{"compound": "AuIn3P2Te2", "space_group": "P-4m2, no. 115", "method": "LDA", "lowest zone-center optical phonon frequency (negative if imaginary) [1/cm]": 19.05}